First-principles data

When Ir(100) + 6.8 Br/nm² (adsorbed on the bare surface) (1.18 nm² cell) is calculated with r²SCAN+rVV10 (remark: from a provisional projection), the mean Br-Ir ICOHP for added Br bonded to 2 Ir is -2.26 eV and the ⟨ICOBI⟩(Br–Ir), added Br, CN_Ir = 2 is 0.36.